Calculated properties

r²SCAN gives the neutral strontium self-interstitial in Al₇Ag₂CaSr₂ (C2/m, #12) (36-atom supercell, referenced to the pure elements) a defect formation energy of 2.9 eV.
AM05 gives S substituting for Se (site 3 of 4) in MgPb2Se3 (P-3m1) (1 in 18) (remark: doubtful: it includes the strain energy of another functional's geometry) a substitution energy of 0.1 eV.
rVV10 predicts that a neutral vacancy on the silver sublattice (site 1 of 2) in Ag₃AuY₄ (P4/mmm, #123) (32-site supercell) has a density of states within about 0.4 eV of the Fermi energy of 0.858 states/eV per atom.
GGA-PBEsol predicts that silicon-site gallium (site 5 of 5) in W₃Si₅C₈ (Cm, #8) (sublattice concentration 1/10) has a density of states within about 0.4 eV of the Fermi energy of 0.238 states/eV per atom.